{"compound": "cubic Y₄NiAg", "space_group": "#216", "method": "DFT (r2SCAN)", "bulk modulus [GPa]": 59}
{"compound": "natrochalcite-type NaNi₂Mo₂O₁₀H₃", "method": "r2SCAN+U", "nearest neighbours (O–H) [Å]": 0.98, "nearest neighbours (Mo–O) [Å]": 1.73, "nearest neighbours (Ni–O) [Å]": 2.06, "nearest neighbours (Na–O) [Å]": 2.41}
{"compound": "KIn2PuI6", "space_group": "R3", "method": "r2SCAN+U", "field gradient Vzz (K) [×10²¹ V/m²]": 0.43, "field gradient's asymmetry (K)": 0.20, "quadrupole coupling size (K) [MHz]": 0.630, "highest NQR line (K) [MHz]": 0.317}
{"compound": "ScTiCu4GaAl", "space_group": "P4/mmm", "method": "DFT (r2SCAN)", "field gradient Vzz (Sc) [×10²¹ V/m²]": 0.49, "field gradient's asymmetry (Sc)": 0.00, "quadrupole coupling size (Sc) [MHz]": 2.60, "highest NQR line (Sc) [MHz]": 0.557, "field gradient Vzz (Ti) [×10²¹ V/m²]": -1.08, "field gradient's asymmetry (Ti)": 0.00}